DFT results

According to rev-vdW-DF2, InTlW2O2Br8 (space group P-1, triclinic) (remark: doubtful: it relaxed to a cell whose proportions differ from the given one's by over 8%) has a density of states N(E) averaged over approximately EF ± 0.4 eV of 0.569 states/eV per atom and a formation energy referenced to the C2/m phases of WTlOBr4 and WInOBr4 of -0.609 meV/atom.
At the r2SCAN+rVV10 level, VTiCrSe4 (space group P1, triclinic) shows a density of states N(E) averaged over approximately EF ± 0.4 eV of 0.403 states/eV per atom, a spin polarization near EF of 77.85 % and a maximum local spin moment of 3.232 μB.
At the DFT (r2SCAN) level, a neutral Y vacancy (8-fold site) in Mg3Y2 (space group P4/mmm) (40-atom cell) shows a density of states N(E) averaged over approximately EF ± 0.4 eV of 0.795 states/eV per atom.
At the DFT (r2SCAN) level, a Co atom occupying a Pt lattice site (site 5 of 5) in Cu5Pt7 (space group Pmm2, orthorhombic) (doped with 14.3% cobalt) shows a lattice parameter a of 2.715 Å, a cell parameter along the b axis of 8.127 Å, a lattice constant c of 7.372 Å, a mean dopant–neighbour distance over the 12 closest atoms of 2.667 Å and a change in cell volume per atom of -2.109 %.
According to r2SCAN+rVV10, an isolated sheet of MnPSe4 (space group C2/m, monoclinic) (number of layers: 2) has an electron work function of 5.37 eV.
At the DFT (r2SCAN) level, Pt3PdSe8 (space group R-3, rhombohedral) (remark: doubtful: differences from other cells or methods may come from unequal k-meshes, smearings or other settings) shows an incompressibility of 111 GPa.
According to PET-MAD-S 1.6 (machine-learned potential), a Cd atom occupying a Ga lattice site in GaPd2Mg (space group P4/mmm, tetragonal) (1 in every 8 substituted) (remark: doubtful: it relaxed to a cell whose proportions differ from the given one's by over 8%) has a substitution energy of 0.29 eV.
According to BEEF-vdW, a thin film exposing the (001) face of GaAg6Au5 (~12 Å thick ({110} of the parent tetragonal lattice), outermost Ag replaced by In) (remark: doubtful) has an electron work function of 4.39 eV.